DFT results

Q: What does r²SCAN give for NaHP2O6 (space group Cc, No. 9)?
A: The electronic dielectric constant is 2.17, the frequency of the softest optical mode at the Brillouin-zone center is -333 1/cm and the wavenumber of the highest vibrational mode at the Brillouin zone center with TO–LO splitting is 1672 1/cm.

Q: What does r²SCAN give for thallium fluorosilicate (Tl2SiF6) (space group Fm-3m, No. 225)?
A: The electronic dielectric constant is 2.61.

Q: What does HSE06 give for Y3AlO6 (space group Cmc21)?
A: The electronic dielectric constant is 3.52, the frequency of the softest optical mode at the Brillouin-zone center is 101 1/cm and the wavenumber of the highest vibrational mode at the Brillouin zone center with TO–LO splitting is 804 1/cm.

Q: What does PBEsol+U give for MoLiRb2Cl6 (space group R3, No. 146)?
A: The electronic dielectric constant is 3.02, the frequency of the softest optical mode at the Brillouin-zone center is 25 1/cm and the wavenumber of the highest vibrational mode at the Brillouin zone center with TO–LO splitting is 376 1/cm.

Task: estimate the r²SCAN result for In3GaBr4 (space group Pmm2).
Answer: electronic dielectric constant 7.52

Q: What does r²SCAN give for vanadium dioxide fluoride (VO2F) (space group Cmcm, No. 63)?
A: The electronic dielectric constant is 4.96.

Q: What does r²SCAN give for lithium borofluoride (LiBF4) (space group Cmcm, No. 63)?
A: The electronic dielectric constant is 1.86.

Task: estimate the HSE06 result for BiB2AsO6 (space group P2_1, No. 4).
Answer: electronic dielectric constant 2.16, frequency of the softest optical mode at the Brillouin-zone center 38 1/cm and wavenumber of the highest vibrational mode at the Brillouin zone center with TO–LO splitting 1417 1/cm

Q: What does r²SCAN give for Bi3O4I (space group P4/mmm)?
A: The electronic dielectric constant is 6.65.

Task: estimate the r²SCAN result for HfSeS (space group R-3m, No. 166).
Answer: electronic dielectric constant 7.75, frequency of the softest optical mode at the Brillouin-zone center 10 1/cm and wavenumber of the highest vibrational mode at the Brillouin zone center with TO–LO splitting 313 1/cm
Measurements on HfSeS (CdI2 type, P-3m1) find an electronic permittivity of 9.8 (in the basal plane, 298 K, infrared reflectance).